Calculated properties

Compound, Symmetry, Method, Result
ScMgRh, I4mm, r2SCAN, formation energy -0.62 eV/atom
langbeinite-type Rb2Cd2Be3F12, -, r2SCAN, Be–F nearest-neighbor distance 1.54 Å; Cd–F nearest-neighbor distance 2.21 Å; Rb–F nearest-neighbor distance 2.94 Å
SrInBr2Cl, No. 11, r2SCAN+rVV10 shifted to the HSE06 gap, static refractive index n(0) 1.97; electronic part of the relative permittivity (ε_el) 3.87; optical constant n at 589 nm 2.05; static electronic birefringence 0.032; birefringence (λ = 589 nm) 0.044; Abbe number (ν_d) 16
SrAgTe2S4, No. 121, r2SCAN, width of the hyperbolic region 0.00 eV; average interband ε₂ between 800 and 2500 nm 36
ScAl2CON, No. 166, r2SCAN, E above hull 24 meV atom⁻¹; cohesive energy (E_coh) 6.22 eV/atom; D_calc 3.51 g/cm³
C10H11BrO2, P21, r2SCAN+rVV10, occupation n_2p per C atom 2.8; occupied C 2p band centre relative to the VBM -4.75 eV; occupation n_1s per H atom 0.7; occupied H 1s band centre relative to the VBM -5.02 eV; occupation n_2p per O atom 4.5; occupied O 2p band centre relative to the VBM -3.79 eV
Co2NbIn, No. 225, r2SCAN with spin–orbit coupling, orbital magnetic moment of cobalt with spins along the a axis 0.038 μB; orbital magnetic moment of niobium with spins along the a axis -0.005 μB
SrPdPuSe3, No. 63, HSE06, calculated band gap E_g 0.00 eV
Ta2MnFeIr2Zn2, P-4m2, r2SCAN, volume per atom 14.6 Å³ per atom
Ti2VCo3, No. 164, r2SCAN, ρλ along the worst axis 14.5 ×10⁻¹⁶ Ω m²; transport spin polarization 42 %
PuPt2Si2, No. 129, r2SCAN, Pt–Si nearest-neighbor distance 2.40 Å; Pu–Si nearest-neighbor distance 3.21 Å
HfVRhAl, No. 216, r2SCAN, occupation n_3p per Al atom 2.5; occupied Al 3p band centre relative to the VBM -3.10 eV